First-principles data

Compound, Space group, System, Functional, Remark, Result
an extra Br atom in amorphous Ta36Si14N50, -, "in one cell, at the most stable site, with nearby atoms Ta 2.63, Si 2.69, N 2.70, N 2.72, N 2.80, N 2.81, Ta 2.84, Ta 2.87, N 2.88, N 2.93, Ta 3.09 Å away", r2SCAN, a learned potential made the glass, partial charge on bromine from Bader analysis -0.56 e; approximate partial volume of Br 14.7 Å^3; max. host atom displacement (Ta moves most) 0.80 Å
a-Al2O3 on a-SiO2, -, O atom (bonded to 3 Al at 1.74 to 1.95 Å; 2.7 Å from the defect's centre; 3.2 Å into the amorphous Al2O3 from the interface) at an O vacancy with added 2 H (charge 0; 0.8 Å into the amorphous Al2O3 from the interface) in a stack, r2SCAN ΔSCF on HSE06 geometries, atoms' shifts narrowly missed their lab check; one small model of the interface, O 1s CLS vs. the same atom with the defect absent 0.23 eV
c-Si, -, "tin–tellurium complex (SnSi–TeSi), spin magnetic moments of 0 and 1 μB in charge states +2 and +1, respectively", HSE06, such values missed their lab check, emission FWHM at 0 K for electron capture in charge state +2 0.05 eV; 0 K emission peak width (FWHM) for capture of a VBM hole by the +1 charge state 0.07 eV
Ge, Fd-3m, "ordered alloy with P substituting for 1 of 16 Ge atoms, R3m Ge15P cell, zero net charge, [111] tensile loading, transverse and shear stresses relaxed", r2SCAN, -, [1-10] lateral strain at a longitudinal tensile strain of 1% -0.3 %; [1-10] lateral strain at a longitudinal tensile strain of 2.5% -0.6 %; [1-10] lateral strain at a longitudinal tensile strain of 5% -1.0 %; [1-10] lateral strain at a longitudinal tensile strain of 7.5% -1.3 %; [1-10] lateral strain at a longitudinal tensile strain of 10% -1.6 %; [1-10] lateral strain at a longitudinal tensile strain of 12.5% -1.8 %
alpha-quartz SiO2, -, "magnesium–lithium complex (Mg(Si)–Li(i)), charge +1, spin 1, about C2 symmetry, nucleus: O with 2 Si at 1.60 to 1.63 Å, 2.5 Å from the atom with the most spin, mean of 2 alike", DD-PBE0 on HSE06 geometries, the ground state is unsure, isotropic hyperfine parameter a for ¹⁷O -5.65 MHz; anisotropic ¹⁷O hyperfine coupling constant b (A∥ = a + 2b) -4.09 MHz; e²qQ/h for ¹⁷O -5.03 MHz; site spin magnetisation (Voronoi-cell integration) 0.040 electrons
bare rutile TiO2(110), -, "C atom (in CHO2; bonded to H and 2 O) of reacted HCOOH (split into CHO2 (on Ti) and H (on O)), coverage 0.87 per nm²", HSE06 ΔSCF on r2SCAN+rVV10 geometries, "not checked against measurements; other products may be lower; less sure, as electrons probably drifted into a level that the hole pulls down", C 1s binding energy shift vs. gaseous HCOOH (reference C bonded to H and 2 O) -1.03 eV
"initially bare Al(100), after adsorbing 12.6 N per nm²", -, "reaction 1/2 N2(g) → N(surface), 1.27 nm² cell", r2SCAN+rVV10, "this method missed its lab check; a rebuilt layer, which a real surface needn't reach", ΔEr averaged over coverage from 0 to this value -2.30 eV; mean reaction energy between 9.4 nm⁻² and this coverage -2.94 eV
Sc in place of one Rh atom 2.3 Å below the Al/Rh-terminated RhAl(110) surface, -, -, rev-vdW-DF2, -, height of the scandium atom over the uppermost atoms of the pristine surface -1.85 Å; displacement Δr of Sc from its nominal lattice site 0.40 Å; closest scandium–rhodium contact distance 2.60 Å; closest scandium–aluminum contact distance 2.73 Å; partial charge on Sc from Bader analysis 1.26 e; max. host atom displacement 0.46 Å
Y2Si2O7 (amorphous), -, "one triplet O2 molecule, most stable site in a single supercell, center 2.42 Å from the nearest unperturbed host atom, shortest guest–host distance d(O–O) = 2.53 Å", r2SCAN+rVV10, not checked against measurements; a learned potential made the glass; the search can miss sites where the gas takes an electron or reacts, "incorporation energy E_inc (free-gas reference, negative means bound) 0.21 eV; vibrational zero-point contribution to the solution energy E_sol 0.05 eV"
W monomer on Mo(110) with a quarter of the first-layer atoms replaced by Pt, -, -, r2SCAN+rVV10, the added element's arrangement is assumed, "shortest distance to an Mo atom at the transition state of the lowest-barrier hop 2.25 Å; zTS − z_top(clean) for the lowest-barrier hop 1.76 Å; net atomic charge from Bader analysis at the saddle of the easiest hop 0.13 e; adatom local spin magnetic moment, magnitude, by Hirshfeld analysis at the saddle of the minimum-barrier hop 0.00 μ_B"
4H-SiC, -, "nitrogen–nitrogen complex (N(C)–N(i)), C site with quasi-cubic stacking, spin magnetic moments of 1 μB in the +1 charge state and 0 μB in the 0 charge state, with the 0 state in a metastable atomic configuration", HSE06, it has rearranged away from the named sites; such energies were too low in their lab check, vertical emission energy for radiative capture of an electron by the defect in charge state +1 0.64 eV; vertical photoionization energy for electron emission from charge state 0 2.80 eV; vertical emission energy for radiative hole capture at charge state 0 0.34 eV; Franck-Condon photoionization energy for hole release from charge +1 2.50 eV
Al4Sb3As, P-43m, "Co on Al's site, an ordered alloy", r2SCAN+rVV10, -, nearest-neighbor Co-As distance (charge state 0) 2.38 Å; cobalt displacement from the lattice site in the 0 charge state 0.08 Å; nearest-neighbor Co-As distance (charge state -1) 2.40 Å; cobalt displacement from the lattice site in the -1 charge state 0.04 Å
F-doped silicon oxide (SiOF) with 7 at.% F (amorphous Si36F8O68 model), -, "reaction Si-F + H2S → Si-SH + HF of one molecule with one Si-F bond, one 1.58 Å bond chosen for a low-energy saddle point, first coordination shell 1 F + 3 O around the attacked Si and 1 Si around the leaving F", r2SCAN+rVV10, this method missed its lab check on reaction energies; the glass is a bond-switching model, G(products) − G(reactants) at 25 °C with the by-product in the gas phase and each gas at 1 bar 0.92 eV; G(products) − G(reactants) at 400 °C with the by-product in the gas phase and each gas at 1 bar 0.94 eV; G(products) − G(reactants) at 900 °C with the by-product in the gas phase and each gas at 1 bar 0.95 eV
"fluorinated α-Al2O3(0001), with 10.2 F per nm²", -, "reaction Al(N2H4)2* + 3 F* → Al vacancy + AlF3(N2H4)2(g) at a top Al atom (originally bonded to 3 F and 3 O), in a rebuilt form of the surface, 1.37 nm² cell", r2SCAN+rVV10, "not checked against measurements; a state may be metastable; the surface has many rebuilt forms, and lower ones may exist", ΔE_des of the etch product 6.07 eV
"Ta diffusion along the symmetrical [1-10] tilt boundary (Σ = 3, (111) boundary plane) in face-centred cubic Rh", -, -, r2SCAN, this method missed its lab check, Em of the substitutional Ta–Rh vacancy pair along [1-10] 1.95 eV; Em of the substitutional Ta–Rh vacancy pair along [11-2] 1.95 eV
rutile SnO2, P42/mnm, "Bi on Sn's site, net spin 0 μB at charge +1 and 1 μB at charge 0", HSE06, such values missed their lab check, "Franck–Condon relaxation energy in charge state +1 after a vertical transition from charge state 0 0.96 eV; SHR in charge state +1, from the geometry of charge state 0 15; 1D effective phonon energy ħΩ, charge +1, +1/0 CCD 59 meV; 1D effective phonon energy ħΩ, charge 0, +1/0 CCD 53 meV; 0 K emission peak width (FWHM) for capture of a VBM hole by the 0 charge state 0.57 eV"
hexagonal MoP, P-6m2, "freestanding 0.65 nm (11-20) film, 4-atomic-layer slab, ordered N adsorption on the top side at 5.6 × 10¹⁴ atoms/cm², conduction along [0001] at 300 K, site-projected within atomic spheres", r2SCAN, "magnetic here, unlike the bulk, perhaps spuriously; functionals differ widely on its moments", "ballistic conductance projected onto the N adsorbate, normalized to the total 2.6 %; G_layer/G_total (ballistic, layer 1 from the top, Mo/P) 24.8 %; G_layer/G_total (ballistic, layer 2 from the top, Mo/P) 20.5 %; G_layer/G_total (ballistic, layer 3 from the top, Mo/P) 20.8 %; G_layer/G_total (ballistic, layer 4 from the top, Mo/P) 31.4 %"
MoN, Pnma, "Sc on Mo's site, rich limits set by the pure elements or spontaneous vacancies, ignoring other compounds", optB86b-vdW on r2SCAN geometries, "not checked against measurements; the perfect host can distort, which makes this less sure", "solution energy of Sc under Mo-rich conditions, relative to bulk Sc -2.55 eV; solution energy of Sc under N-rich conditions, relative to bulk Sc -3.62 eV"
aqueous [Ce(C2O4)(OH)(H2O)5]⁺, -, "square antiprismatic, singlet, ligand bound by 2 carboxyl O; ligand, in any protonation state: oxalate", ωB97M-V/SMD//B3LYP-D4 with no outer waters, -, highest occupied orbital eigenvalue εH -10.041 eV; orbital energy of the possibly diffuse LUMO -1.852 eV; implicit-solvent free energy of solvation -675.9 kJ/mol; dipole moment about the center of mass 37.38 D
nitrogen-doped ZnTe (F-43m) with a dopant concentration of 5.6×10²⁰ atoms/cm³ (3.12% of the tellurium replaced), -, "periodically arranged neutral impurities, cell dimensions from r2SCAN+rVV10 for the undoped crystal, no spin-orbit interaction", LAK on r2SCAN geometries, the same calculation in HSE06 missed its lab check, "optical band gap widening -0.242 eV; m*h,opt 0.555 m_0; unscreened plasma frequency 1.18 eV"
wurtzite GaN with 33.3% Gd on the cation sublattice, -, "(0001) layer under equibiaxial strain of +1%, one Ga32Gd16N48 special quasi-random cell, domain-wall-free polarity inversion through the h-BN-like layered structure", r2SCAN, -, half of the polarisation reversal 2P_s along the c-axis 102.5 μC cm⁻²
amorphous InGaZnO_x (In/Ga/Zn molar ratio 1/2/1), -, "O atom (bonded to 2 In and 2 Ga; 3.93 Å from the defect) at interstitial H (charge -1; as a hydroxyl; nearest metals Zn at 2.3 Å, Ga at 2.6 Å, In at 2.7 Å, In at 2.7 Å and In at 2.8 Å)", LAK on r2SCAN geometries, "such values missed their lab check; a learned potential made the glass; metals trap two of the electrons, and in HSE06 such forms are almost never as stable as charge +1; includes a lasting rearrangement of the glass", C_Q (e²qQ/h) of ¹⁷O 3.68 MHz
baddeleyite (ZrO2), -, "substitutional strontium on the zirconium site (SrZr), spin magnetic moments of 1 and 0 μB in charge states -1 and -2, respectively", DD-r2SCAN, one charge is never the lowest (negative U); from an extrapolated curve; such values missed their lab check, "Franck–Condon relaxation energy in charge state -1 after a vertical transition from charge state -2 1.37 eV; SHR in charge state -1, from the geometry of charge state -2 34"
Ni(CH2CHCH2)2 adsorbed on Ni-terminated δ-Ni2Si(100) (axes b < a < c) precovered with 22.9 Ni per nm², -, 1.05 nm² cell, rev-vdW-DF2, "this method missed its lab check on clean surfaces; close to its periodic image, so may depend on the cell's size; an adsorbed state may be short-lived", chemisorption or physisorption energy (negative if bound) -3.64 eV; change in adsorption energy relative to the clean surface (positive = weaker binding) -0.59 eV
amorphous gallium zinc oxide with an atomic Ga:Zn ratio of 1:5, -, "O atom (neighbours Zn at 1.88 Å (which has 3 O), Zn at 1.96 Å (4 O), Zn at 2.00 Å (4 O), Zn at 2.08 Å (4 O)), melt-quench model no. 4, without defects, 1 eV smearing, energy calibration from the experimental ZnO peak position", LAK with a full core hole on r2SCAN geometries, not checked against measurements; a learned potential made the glass, peak absorption cross section at the oxygen K edge (1st peak out of 5) 0.80 Mb; O K-edge XAS intensity at the top of peak 2 of 5 (as a cross section) 0.82 Mb; peak absorption cross section σ_peak at the oxygen K edge (3rd peak out of 5) 0.96 Mb; absolute height of the 4th of 5 oxygen K-edge XAS peaks 0.51 Mb; absolute height of the 5th of 5 oxygen K-edge XAS peaks 0.39 Mb
gaseous Ga(acac), -, name: (acetylacetonato)gallium, binary-encounter-Bethe (BEB) theory on G0W0 levels//ωB97X-D3(BJ), not checked against measurements, Maxwellian EII rate coefficient at kT_e = 2 eV 6.6e-16 m³/s; Maxwellian EII rate coefficient at kT_e = 3 eV 4.5e-15 m³/s; Maxwellian EII rate coefficient at kT_e = 5 eV 2.6e-14 m³/s; Maxwellian EII rate coefficient at kT_e = 10 eV 1.3e-13 m³/s
amorphous indium gallium oxide with an atomic In:Ga ratio of 1:5, -, "O atom (neighbours Ga at 1.86 Å (which has 4 O), Ga at 1.93 Å (4 O), Ga at 1.94 Å (4 O); 2.1 Å from the defect) at an O vacancy (charge +2; the missing O was bonded to 3 Ga; nearest metals Ga at 2.0 Å, Ga at 2.2 Å, Ga at 2.3 Å, Ga at 3.2 Å and Ga at 3.9 Å), spectral broadening 1 eV, measured ZnO peak used as the energy calibration standard", LAK with a full core hole on r2SCAN geometries, such values missed their lab check; a learned potential made the glass, X-ray absorption onset E_onset at the O K edge (0.25 Mb criterion) 532.64 eV; intensity-weighted mean energy of the O K-edge absorption (528–548 eV) 538.61 eV; energy position of peak 1 of 3 in the O K-edge X-ray absorption near-edge structure 534.2 eV; O K-edge absorption peak energy (2nd of 3 peaks) 536.7 eV; O K-edge XAS peak energy E_peak (3rd of 3) 545.9 eV
TaN, P-6m2, "Au on N's site, rich limits set by the pure elements or spontaneous vacancies, ignoring other compounds", PBEsol on r2SCAN geometries, not checked against measurements; may not be converged with the cell's size, "solution energy of Au under Ta-rich conditions, relative to bulk Au 9.25 eV; solution energy of Au under N-rich conditions, relative to bulk Au 11.92 eV"
LiNbO3-type LiTaO3, -, "substitutional barium on the tantalum site (BaTa), at the chemical-potential limit giving the lowest formation energy, Δμ(Ba) = -5.92 eV, Δμ(Ta) = -8.51 eV (elemental references)", r2SCAN with HSE06 band edges, not converged with the cell's size; not checked against measurements, formation energy E_f of the defect with charge +3 for a Fermi level at the top of the valence band 2.53 eV; formation energy E_f of the defect with charge +2 for a Fermi level at the top of the valence band 4.13 eV; formation energy E_f of the defect with charge +1 for a Fermi level at the top of the valence band 5.57 eV; formation energy E_f of the defect with charge 0 for a Fermi level at the top of the valence band 7.26 eV; formation energy E_f of the defect with charge -1 for a Fermi level at the top of the valence band 8.71 eV; formation energy E_f of the defect with charge -3 for a Fermi level at the top of the valence band 12.94 eV
"oxygen-deficient ferroelectric o-phase Hf0.5Zr0.5O2 (Pca2_1), uncompensated, O-site vacancy fraction 1.56%", -, "uniform switching with polar-spacer interchange, (111) film, ε_biax = 0%, one quasirandom Hf16Zr16O63 cell", r2SCAN+rVV10, not checked against measurements, "barrier height for polarization switching 61.1 meV per formula unit; energy of the polarization-reversed state with respect to the starting state, for a fixed dopant arrangement 8.3 meV per formula unit; half of the polarisation reversal 2P_s along the c-axis 54.2 μC cm⁻²; spontaneous polarization in the film thickness direction 31.7 μC cm⁻²"
bare Pd(111), -, "ordered monolayer of the amine C18H39N (R-NH2 → RNH2*, R = octadecyl), 3.81 molecules per nm², 1 per cell", rev-vdW-DF2, r2SCAN+rVV10's magnetism here may be an artefact, number of tail bonds in the gauche conformation 0 per cell; average number of molecule–surface bonds 1 per molecule; length of the bond between the molecule's nitrogen atom and the surface palladium atom 2.17 Å
a-In2O3, -, "In atom (bonded to 6 O; 2.52 Å from the defect) at an O vacancy holding one H (charge +1; as H on metal; the missing O was bonded to 4 In; nearest metals In at 2.3 Å, In at 2.4 Å, In at 2.5 Å, In at 2.5 Å and In at 3.0 Å)", r2SCAN, "such values missed their lab check, which had only other elements; a learned potential made the glass", C_Q (e²qQ/h) of ¹¹⁵In 174 MHz; quadrupolar asymmetry 0.49